Calculated properties

We ran r2SCAN+rVV10 on a free-standing (111) slab of monoclinic (P21/c) Hf0.5Zr0.5O2 with 2 cation layers (alternating Hf and Zr planes, 4 O per surface per 49 Å² cell replaced by 2 F each) (remark: not checked against measurements; it may have no barrier to the lower form; only metastable) and found that its average Bader charge per cation in cation layer 1 from the higher-E_vac surface is 2.74 e and its average Bader charge per cation in cation layer 2 from the higher-E_vac surface is 2.74 e.
We ran r2SCAN+rVV10 on a free-standing (100) film of 8 cation layers cut from tetragonal (P42/nmc) ZrO2 (indexed on a 3.6 × 3.6 × 5.2 Å cell, with 3 H2O taken up on each face per 37 Å² cell) (remark: not checked against measurements) and found that its average cation Bader charge in cation layer 1 from the surface (averaged over both surfaces) is 2.67 e, its average cation Bader charge in cation layer 2 from the surface (averaged over both surfaces) is 2.69 e, its average cation Bader charge in cation layer 3 from the surface (averaged over both surfaces) is 2.68 e and its average cation Bader charge in cation layer 4 from the surface (averaged over both surfaces) is 2.69 e.